DFT results

formula & symmetry & case & theory & remark & result & experiment \\
\hline
AgAlO$_2$ (silver aluminum oxide) & I$\bar{4}$2d & - & B3PW91 & - & calculated VBM–CBM gap 2.62 eV & AgAlO2 (orthorhombic β, Pna21): band gap 2.95 eV \\
In$_6$AlN$_7$ & I$\bar{4}$m2 & - & r2SCAN & - & volume per atom 14.8 A^3/atom & - \\
Ag$_2$InAlS$_2$Se$_2$ & P1 & - & HISS & - & calculated VBM–CBM gap 2.45 eV & - \\
PtNiGeSi & Pmm2 & at 5 GPa & HSEsol & - & lowest zone-center optical phonon frequency (negative if imaginary) 140.7 cm⁻¹ & - \\
FrNaHgS$_2$ & I$\bar{4}$m2 & - & r2SCAN & - & hole effective mass (harmonic mean over directions) 0.574 mₑ & - \\
KTe & Pbam & - & r²SCAN+D3(BJ) & without LO-TO splitting & highest-frequency Γ mode without LO–TO splitting 160 cm⁻¹ & - \\
ScTiInAl & I4/mmm & on the lattice of ZrScInAl & PBEsol+DMFT & - & calculated VBM–CBM gap 0.00 eV & - \\
LaLuZrGa$_2$ & F222 & - & r2SCAN & - & calculated VBM–CBM gap 0.00 eV & - \\
Na$_2$CuAg$_3$Cl$_6$ & C2 & - & r2SCAN & doubtful & hole effective mass (harmonic mean over directions) 3.376 mₑ & - \\
CuAlSnTe$_4$ & I$\bar{4}$ & - & AM05 & - & B$_0$ 34 GPa & - \\
Rb$_2$TlInTe$_2$ & Pm & - & GAM & - & hole effective mass (harmonic mean over directions) 0.920 mₑ & - \\
CsCd2BO3BrCl & R3 & - & Hartree-Fock & - & lowest zone-center optical phonon frequency (negative if imaginary) 25.30 cm⁻¹ & - \\